Calculated properties

According to the study of a defect (r2SCAN, against HSE06's band edges), interstitial H in TlAsSe2 [P1] has a formation energy of the defect with the Fermi level at mid-gap, under growth conditions that favour it of 1.06 eV.

According to the study of a defect (r2SCAN, against HSE06's band edges), interstitial H in KErBr4 [P2/c] has a formation energy of the defect with the Fermi level at mid-gap, under growth conditions that favour it of 2.07 eV.

According to the study of a defect (r2SCAN, against HSE06's band edges, with one trapped carrier's self-interaction removed), substitutional Sc on the Si site (ScSi) in Al3SiCN3 [P3m1] has a formation energy of the defect with the Fermi level at mid-gap, under growth conditions that favour it of 2.51 eV, a peak emission energy Eem of the defect of 2.82 eV and a defect capture barrier Eb (classical) of 3.68 eV.

At the the study of a defect (r2SCAN, against HSE06's band edges, with one trapped carrier's self-interaction removed) level, Se on Br's site in Sr2NBr [R-3m] shows a formation energy of the defect with the Fermi level at mid-gap, under growth conditions that favour it of 0.69 eV, a peak emission energy Eem of the defect of 1.84 eV and a defect capture barrier Eb (classical) of 1.99 eV.

At the the study of a defect (r2SCAN+rVV10, against HSE06's band edges) level, a H interstitial (H_i) in cubic lithium bismuthide shows a formation energy of the defect with the Fermi level at mid-gap, under growth conditions that favour it of 1.31 eV.

At the the study of a defect (r2SCAN, against HSE06's band edges, with one trapped carrier's self-interaction removed) level, substitutional Tl on the Pb site (TlPb) in lead titanate [R3m] shows a formation energy of the defect with the Fermi level at mid-gap, under growth conditions that favour it of 0.24 eV, a peak emission energy Eem of the defect of 1.95 eV and a defect capture barrier Eb (classical) of 1.40 eV.

At the the study of a defect (r2SCAN, against HSE06's band edges) level, substitutional Sr on the La site (SrLa) in LaTh3N5 [P3m1] shows a formation energy of the defect with the Fermi level at mid-gap, under growth conditions that favour it of 0.41 eV.

At the the study of a defect (r2SCAN+rVV10, against HSE06's band edges) level, a H interstitial (H_i) in KSrSb [Pnma] shows a formation energy of the defect with the Fermi level at mid-gap, under growth conditions that favour it of 1.43 eV.

At the the study of a defect (r2SCAN, against HSE06's band edges) level, a H interstitial (H_i) in SrGeTeO6 [P312] shows a formation energy of the defect with the Fermi level at mid-gap, under growth conditions that favour it of 0.22 eV and a defect formation energy of the +1 hydrogen interstitial at the valence band edge with respect to gaseous H2 of -2.41 eV.

According to the study of a defect (r2SCAN, against HSE06's band edges), a H interstitial (H_i) in YScS3 [Pnma] has a formation energy of the defect with the Fermi level at mid-gap, under growth conditions that favour it of 1.40 eV.

At the the study of a defect (r2SCAN, against HSE06's band edges, with one trapped carrier's self-interaction removed) level, substitutional P on the S site (PS) in sodium lutetium sulfide [R-3m] shows a formation energy of the defect with the Fermi level at mid-gap, under growth conditions that favour it of 1.15 eV, a peak emission energy Eem of 1.40 eV and a defect capture barrier Eb (classical) of 0.88 eV.

At the the study of a defect (r2SCAN+rVV10, against HSE06's band edges) level, interstitial H in Mg6MoH12 [R-3] shows a formation energy of the defect with the Fermi level at mid-gap, under growth conditions that favour it of 0.14 eV.

At the the study of a defect (r2SCAN+rVV10, against HSE06's band edges) level, a H interstitial (H_i) in CuTe2I [P2_1/c] shows a formation energy of the defect with the Fermi level at mid-gap, under growth conditions that favour it of 1.62 eV.

At the the study of a defect (r2SCAN+rVV10, against HSE06's band edges) level, substitutional In on the Cd site (InCd) in Tl2Cd3Br8 [R-3m] shows a formation energy of the defect with the Fermi level at mid-gap, under growth conditions that favour it of 0.23 eV.

At the the study of a defect (r2SCAN, against HSE06's band edges) level, a H interstitial (H_i) in Y2ZrSe5 [Pnma] shows a formation energy of the defect with the Fermi level at mid-gap, under growth conditions that favour it of 1.62 eV and a formation energy of H_i⁺ at the VBM of 0.81 eV.

According to the study of a defect (r2SCAN+rVV10, against HSE06's band edges), a H interstitial (H_i) in Zn4SiTe6 [C222] has a formation energy of the defect with the Fermi level at mid-gap, under growth conditions that favour it of 1.74 eV and a formation energy of H_i⁺ at the VBM of 0.86 eV.

According to the study of a defect (r2SCAN+rVV10, against HSE06's band edges), a H interstitial (H_i) in LaLuSe3 [Cmcm] has a formation energy of the defect with the Fermi level at mid-gap, under growth conditions that favour it of 1.38 eV.

At the the study of a defect (r2SCAN+rVV10, against HSE06's band edges) level, a H interstitial (H_i) in TlYSe2 [R-3m] shows a formation energy of the defect with the Fermi level at mid-gap, under growth conditions that favour it of 1.43 eV.

At the the study of a defect (r2SCAN+rVV10, against HSE06's band edges) level, a H interstitial (H_i) in Cs8S11 [Pm] shows a formation energy of the defect with the Fermi level at mid-gap, under growth conditions that favour it of 0.29 eV.

According to the study of a defect (r2SCAN+rVV10, against HSE06's band edges), substitutional Te on the I site (TeI) in Li3LaI6 [C2/m] has a formation energy of the defect with the Fermi level at mid-gap, under growth conditions that favour it of 1.02 eV, a peak emission energy Eem of 1.69 eV and a defect capture barrier Eb (classical) of 0.89 eV.

According to the study of a defect (r2SCAN+rVV10, against HSE06's band edges), substitutional S on the Cl site (SCl) in Na2CdCl4 [Pbam] has a formation energy of the defect with the Fermi level at mid-gap, under growth conditions that favour it of 1.27 eV.

At the the study of a defect (r2SCAN+rVV10, against HSE06's band edges, with one trapped carrier's self-interaction removed) level, Na on Ca's site in TlCaI3 [Pnma] shows a formation energy of the defect with the Fermi level at mid-gap, under growth conditions that favour it of 0.15 eV, a peak emission energy Eem of 2.16 eV and a defect capture barrier Eb (classical) of 1.37 eV.

According to the study of a defect (r2SCAN+rVV10, against HSE06's band edges), a H interstitial (H_i) in Cs2NaSbCl6 double perovskite [Fm-3m] has a formation energy of the defect with the Fermi level at mid-gap, under growth conditions that favour it of 2.09 eV and a formation energy of H_i⁺ at the VBM of 0.15 eV.

According to the study of a defect (r2SCAN+rVV10, against HSE06's band edges), a H interstitial (H_i) in Cs3Cu3Nb2Te8 [C2/c] has a formation energy of the defect with the Fermi level at mid-gap, under growth conditions that favour it of 1.87 eV and a formation energy of H_i⁺ at the VBM of 1.11 eV.